First-principles data

Calculations on RbBaYWO6 [P4/nmm] with r2SCAN meta-GGA yield a density ρ of 6.68 g/cm3, an energy above the convex hull of competing phases of -8 meV/atom and an atomisation energy per atom of 6.19 eV/atom.